Calculated properties

Compound & Symmetry & System & Theory & Result \\
\hline
Ca2OS & R-3m & - & DFT (PBEsol) & static dielectric constant κ 16 \\
Mg2ZnC3N6 & C2/m & at 16 GPa & BEEF-vdW & atomic volume 10 A^3/atom \\